First-principles data

1. cubic Sr₃PCl₃ (#221): PBEsol's harmonic phonons zero-point shift of the gap at a fixed lattice -113 meV, shift of the gap at 300 K at a fixed lattice -146 meV